{"compound": "MoWGe2Si2", "space_group": "Cmmm", "method": "PET-OMAD-S (machine-learned potential)", "formation energy per atom [eV per atom]": -0.3}
{"compound": "BiZrLa", "space_group": "P4/nmm", "method": "N12", "formation energy per atom [eV per atom]": -0.6}
{"compound": "W3Hf2CN4", "space_group": "P3m1", "method": "r2SCAN meta-GGA", "electrical resistivity at 300 K [μΩ-cm]": 55}
{"compound": "NiPd2CoFe2", "space_group": "P4mm", "method": "HSE06 hybrid DFT", "D(E) averaged from about 0.2 eV below to about 0.2 eV above E_F [states/eV per atom]": 0.456, "spin polarisation near the Fermi level [%]": -54.62, "largest atomic spin magnetic moment [μB]": 3.510}
{"compound": "Ga4Ba2SeS3Te4", "space_group": "Pm", "method": "DFT (PBEsol)", "m_e* [m₀]": 0.37}
{"compound": "MoNb2CN2", "space_group": "I4/mmm", "method": "HSE06 hybrid DFT", "D(E) averaged from about 0.2 eV below to about 0.2 eV above E_F [states/eV per atom]": 0.363}
{"compound": "cubic Ti3Sb", "method": "HSE06 hybrid DFT", "remark": "without LO-TO splitting", "highest phonon wavenumber at q = 0 (without LO–TO splitting) [cm⁻¹]": 342}
{"compound": "GaIn2AsP2", "space_group": "I-4m2", "method": "DFT (PBEsol)", "remark": "without LO-TO splitting", "highest phonon wavenumber at q = 0 (without LO–TO splitting) [cm⁻¹]": 327}
{"compound": "SnSi4C5", "space_group": "I-4m2", "method": "DFT (PBEsol)", "m_e* [m₀]": 0.29}
{"compound": "Zr2SiGeO8", "space_group": "I-4m2", "system": "(110) biaxial strain, ε = +2%", "method": "DFT (PBEsol)", "mean atomic volume [Å^3/atom]": 11}
{"compound": "GaSrN", "space_group": "P4/nmm", "method": "DFT-LDA", "mean atomic volume [Å^3/atom]": 18}
{"compound": "Zn3IrBa", "space_group": "I4mm", "method": "r2SCAN meta-GGA", "D(E) averaged from about 0.2 eV below to about 0.2 eV above E_F [states/eV per atom]": 0.465, "ħω_p (directional average) [eV]": 3.602, "ab-plane unscreened plasma frequency [eV]": 3.890, "unscreened plasma frequency along c [eV]": 2.941, "ρ_0λ averaged over transport directions [10⁻¹⁶ Ω m²]": 18.51, "ρ_0λ within the basal plane [10⁻¹⁶ Ω m²]": 15.95}
{"compound": "MgZn3Te4", "space_group": "Pm", "method": "r2SCAN meta-GGA", "calculated density [g/cc]": 5.079, "average nearest-neighbor distance [Å]": 2.664, "lattice parameter a [Å]": 7.202, "cell length b [Å]": 4.367, "unit cell dimension c [Å]": 7.598, "∠(a, c) of the conventional cell [°]": 90.03}
{"compound": "LaAuGe2", "space_group": "R-3m", "method": "HSE12s", "D(E) averaged from about 0.2 eV below to about 0.2 eV above E_F [states/eV per atom]": 0.198, "mean Fermi velocity ⟨v_F⟩ [10⁵ m/s]": 5.913, "G_VRH [GPa]": 29.25, "isotropic Young's modulus in the Voigt–Reuss–Hill (VRH) scheme [GPa]": 79.02, "single-crystal elastic constant C11 [GPa]": 150.9, "single-crystal elastic constant C12 [GPa]": 69.33}
{"compound": "ZrCoNiZn", "space_group": "F-43m", "system": "+1% uniaxial strain along [111]", "method": "HSE06 hybrid DFT", "lowest zone-centre optic mode frequency (negative when imaginary) [cm⁻¹]": 158.7}
{"compound": "Rb2AsOF5", "space_group": "I4mm", "method": "vdW-DF2", "computed min. direct gap [eV]": 2.373}